DFT results

Compound; Space group; Method; Remark; Heat of formation [eV per atom]
V2RhSi2; P4/mbm; OFR2; doubtful: it includes the strain energy of another functional's geometry; -0.53